According to MS-B86bl, B_Ge in Mg2GeO4 (Fd-3m, cubic) (site fraction 1/8) has a total spin magnetic moment of the cell of 1 μB and a maximum site-projected spin moment of 0.183 μB. According to r²SCAN+rVV10, Ge_N in Ba4N2FBr (R-3m, rhombohedral) (site fraction 1/8) has a total spin magnetic moment of the cell of 1 μB and a maximum site-projected spin moment of 0.494 μB. At the BEEF-vdW level, At_i (q = 0) in BaH2At (Cm, monoclinic) (32-atom simulation cell) (remark: doubtful: the cell, or its vacuum, may be too small for this result) shows a total spin magnetic moment of the cell of 0.333 μB and a maximum site-projected spin moment of 0.112 μB. According to optB88-vdW, Rh_Si in Lu2Si2O7 (C2/m, monoclinic) (x_Rh = 25%) has a total spin magnetic moment of the cell of 1 μB and a maximum site-projected spin moment of 0.545 μB.